First-principles data

When NbIrZn₂ (Pmmn) is calculated with r2SCAN meta-GGA, the unscreened free-electron (Drude) plasma energy is 3.29 eV, the smallest principal Drude plasma energy ħω_p is 2.82 eV, the lowest plasmon frequency is 14.54 eV, the solar absorptance of an opaque sample is 46 %, the daylight transmittance of a 10 nm film is 20 % and the width of the hyperbolic frequency range is 0.00 eV.
We ran r2SCAN+rVV10 on Cs₂ScTe₃ (Cmcm) and found that its unscreened free-electron (Drude) plasma energy is 2.76 eV, its smallest principal Drude plasma energy ħω_p is 0.01 eV, its lowest plasmon frequency is 2.04 eV, its interband transition threshold is 1.65 eV, its transparency bandwidth above the plasmon resonance is 0.00 eV and its solar absorptance of an opaque sample is 69 %.
When TiVMn (Imma) is calculated with r2SCAN meta-GGA, the unscreened free-electron (Drude) plasma energy is 2.88 eV, the smallest principal Drude plasma energy ħω_p is 2.48 eV, the lowest plasmon frequency is 11.63 eV, the solar absorptance of an opaque sample is 41 %, the daylight transmittance of a 10 nm film is 17 % and the width of the hyperbolic frequency range is 0.00 eV.
When BaPd2Ge3 (Cmcm) is calculated with r2SCAN meta-GGA, the unscreened free-electron (Drude) plasma energy is 3.32 eV, the smallest principal Drude plasma energy ħω_p is 3.11 eV, the lowest plasmon frequency is 12.61 eV, the plasmonic quality factor −ε1/ε2 at 633 nm is 0.30, the solar absorptance of an opaque sample is 40 % and the daylight transmittance of a 10 nm film is 35 %.
When SmIrIn (P6̄2m) is calculated with r2SCAN meta-GGA, the unscreened free-electron (Drude) plasma energy is 3.23 eV, the smallest principal Drude plasma energy ħω_p is 2.64 eV, the lowest plasmon frequency is 13.65 eV, the solar absorptance of an opaque sample is 42 %, the daylight transmittance of a 10 nm film is 27 % and the width of the hyperbolic frequency range is 0.00 eV.
When Sc₂Pd₃Zn (P3̄m1) is calculated with r2SCAN meta-GGA, the unscreened free-electron (Drude) plasma energy is 4.73 eV, the smallest principal Drude plasma energy ħω_p is 4.57 eV, the lowest plasmon frequency is 11.63 eV, the plasmonic quality factor −ε1/ε2 at 633 nm is 0.83, the solar absorptance of an opaque sample is 35 % and the daylight transmittance of a 10 nm film is 54 %.
We ran r2SCAN meta-GGA on Zr6Rh16Si7 (Fm-3m) and found that its unscreened free-electron (Drude) plasma energy is 2.39 eV, its lowest plasmon frequency is 20.90 eV, its solar absorptance of an opaque sample is 39 %, its daylight transmittance of a 10 nm film is 16 % and its avg. Im ε_inter for λ from 800 to 2500 nm is 50.
When Sr₂Rh₃AgSn₄ (P4̄m2) is calculated with r2SCAN meta-GGA, the unscreened free-electron (Drude) plasma energy is 4.12 eV, the smallest principal Drude plasma energy ħω_p is 2.81 eV, the lowest plasmon frequency is 11.84 eV, the plasmonic quality factor −ε1/ε2 at 633 nm is 0.60, the solar absorptance of an opaque sample is 35 % and the daylight transmittance of a 10 nm film is 44 %.
When SrAg₂SnSi (I4mm) is calculated with r2SCAN meta-GGA, the unscreened free-electron (Drude) plasma energy is 5.26 eV, the smallest principal Drude plasma energy ħω_p is 4.86 eV, the lowest plasmon frequency is 12.20 eV, the solar absorptance of an opaque sample is 47 %, the daylight transmittance of a 10 nm film is 38 % and the width of the hyperbolic frequency range is 0.00 eV.
We ran r2SCAN meta-GGA on Ca₃AgGa₂ (P4/mmm) and found that its unscreened free-electron (Drude) plasma energy is 5.69 eV, its smallest principal Drude plasma energy ħω_p is 5.08 eV, its lowest plasmon frequency is 11.12 eV, its plasmonic quality factor −ε1/ε2 at 633 nm is 1.2, its solar absorptance of an opaque sample is 29 % and its daylight transmittance of a 10 nm film is 45 %.
We ran r2SCAN meta-GGA on Ti₂Pt₂Cu₂InAl (P4̄m2) and found that its unscreened free-electron (Drude) plasma energy is 2.25 eV, its smallest principal Drude plasma energy ħω_p is 1.98 eV, its lowest plasmon frequency is 14.35 eV, its solar absorptance of an opaque sample is 48 %, its daylight transmittance of a 10 nm film is 28 % and its width of the hyperbolic frequency range is 0.00 eV.
We ran r2SCAN meta-GGA on Y2RuAl4Ge2 (I4/mmm) and found that its unscreened free-electron (Drude) plasma energy is 3.39 eV, its smallest principal Drude plasma energy ħω_p is 2.77 eV, its lowest plasmon frequency is 15.91 eV, its solar absorptance of an opaque sample is 50 %, its daylight transmittance of a 10 nm film is 33 % and its width of the hyperbolic frequency range is 0.00 eV.
When Y₈Te₃Se₃S (R3̄m) is calculated with r2SCAN+rVV10, the unscreened free-electron (Drude) plasma energy is 2.23 eV, the smallest principal Drude plasma energy ħω_p is 1.66 eV, the lowest plasmon frequency is 15.73 eV, the plasmonic quality factor −ε1/ε2 at 633 nm is 0.28, the solar absorptance of an opaque sample is 46 % and the daylight transmittance of a 10 nm film is 43 %.
We ran r2SCAN meta-GGA on Hf₆MnIr₅ (Immm) and found that its unscreened free-electron (Drude) plasma energy is 3.37 eV, its smallest principal Drude plasma energy ħω_p is 3.22 eV, its lowest plasmon frequency is 15.80 eV, its plasmonic quality factor −ε1/ε2 at 633 nm is 0.03, its solar absorptance of an opaque sample is 43 % and its daylight transmittance of a 10 nm film is 31 %.
We ran r2SCAN+rVV10 on CoPdSe₄ (P2/m) and found that its unscreened free-electron (Drude) plasma energy is 3.74 eV, its smallest principal Drude plasma energy ħω_p is 2.71 eV, its lowest plasmon frequency is 5.97 eV, its solar absorptance of an opaque sample is 43 %, its daylight transmittance of a 10 nm film is 20 % and its width of the hyperbolic frequency range is 0.00 eV.
We ran r2SCAN meta-GGA on Pd₂GaAl₈ (C2/m) and found that its unscreened free-electron (Drude) plasma energy is 4.75 eV, its smallest principal Drude plasma energy ħω_p is 4.20 eV, its lowest plasmon frequency is 16.64 eV, its plasmonic quality factor −ε1/ε2 at 633 nm is 0.18, its solar absorptance of an opaque sample is 30 % and its daylight transmittance of a 10 nm film is 9 %.
We ran r2SCAN meta-GGA on La₃Pt₈Bi (R3m) and found that its unscreened free-electron (Drude) plasma energy is 2.05 eV, its smallest principal Drude plasma energy ħω_p is 1.99 eV, its lowest plasmon frequency is 11.81 eV, its solar absorptance of an opaque sample is 44 %, its daylight transmittance of a 10 nm film is 19 % and its width of the hyperbolic frequency range is 0.00 eV.
We ran r2SCAN meta-GGA on Ca₂Rh₄SnGe₃ (P4̄m2) and found that its unscreened free-electron (Drude) plasma energy is 3.69 eV, its smallest principal Drude plasma energy ħω_p is 2.47 eV, its lowest plasmon frequency is 14.64 eV, its plasmonic quality factor −ε1/ε2 at 633 nm is 0.59, its solar absorptance of an opaque sample is 39 % and its daylight transmittance of a 10 nm film is 35 %.
When Ca₃In (P6₃/mmc) is calculated with r2SCAN meta-GGA, the unscreened free-electron (Drude) plasma energy is 1.83 eV, the smallest principal Drude plasma energy ħω_p is 1.76 eV, the lowest plasmon frequency is 10.07 eV, the plasmonic quality factor −ε1/ε2 at 633 nm is 1.1, the solar absorptance of an opaque sample is 42 % and the daylight transmittance of a 10 nm film is 49 %.
We ran r2SCAN meta-GGA on La₂Pt₄SnGe₃ (P4̄m2) and found that its unscreened free-electron (Drude) plasma energy is 4.57 eV, its smallest principal Drude plasma energy ħω_p is 3.06 eV, its lowest plasmon frequency is 13.46 eV, its plasmonic quality factor −ε1/ε2 at 633 nm is 0.16, its solar absorptance of an opaque sample is 43 % and its daylight transmittance of a 10 nm film is 34 %.
We ran r2SCAN meta-GGA on Pd6GeSi2 (P-62m) and found that its unscreened free-electron (Drude) plasma energy is 4.74 eV, its smallest principal Drude plasma energy ħω_p is 4.32 eV, its lowest plasmon frequency is 16.06 eV, its solar absorptance of an opaque sample is 45 %, its daylight transmittance of a 10 nm film is 19 % and its width of the hyperbolic frequency range is 0.00 eV.
When NiPtGa₄ (P4/mmm) is calculated with r2SCAN meta-GGA, the unscreened free-electron (Drude) plasma energy is 7.60 eV, the smallest principal Drude plasma energy ħω_p is 7.26 eV, the lowest plasmon frequency is 15.06 eV, the plasmonic quality factor −ε1/ε2 at 633 nm is 1.3, the solar absorptance of an opaque sample is 26 % and the daylight transmittance of a 10 nm film is 42 %.
We ran r2SCAN meta-GGA on Sc₄Rh₂CuZn (R3̄m) and found that its unscreened free-electron (Drude) plasma energy is 5.26 eV, its smallest principal Drude plasma energy ħω_p is 5.11 eV, its lowest plasmon frequency is 13.33 eV, its plasmonic quality factor −ε1/ε2 at 633 nm is 0.12, its solar absorptance of an opaque sample is 41 % and its daylight transmittance of a 10 nm film is 47 %.
When Ta₄NbSn (C2/m) is calculated with r2SCAN meta-GGA, the unscreened free-electron (Drude) plasma energy is 3.66 eV, the smallest principal Drude plasma energy ħω_p is 3.06 eV, the lowest plasmon frequency is 20.06 eV, the solar absorptance of an opaque sample is 41 %, the daylight transmittance of a 10 nm film is 18 % and the width of the hyperbolic frequency range is 0.00 eV.